Mo(Ge) Σ3 (111)/[1$\bar{1}$0] symmetric tilt grain boundary, bcc Mo host with Ge at the boundary, area per solute atom of 0.69 nm² | RPBE (remark: only its sign in r2SCAN was checked against measurements) | change in ideal work of separation per segregant atom, Rice-Wang thermodynamic model, segregant at its most favourable site on either fracture surface (negative if embrittling): -0.97 eV